According to DFT-r2SCAN, Ti₂CrIr (P4/mmm, no. 123) has a quadrupole coupling size (Cr) of 10.3 MHz and a highest NQR line (Cr) of 5.14 MHz.

At the DFT-r2SCAN level, KNaS (Pnma) shows a quadrupole coupling size (Na) of 0.594 MHz, a highest NQR line (Na) of 0.297 MHz, a field gradient Vzz (S) of 0.99 ×10²¹ V/m², a field gradient's asymmetry (S) of 0.53, a quadrupole coupling size (S) of 1.67 MHz and a highest NQR line (S) of 0.872 MHz.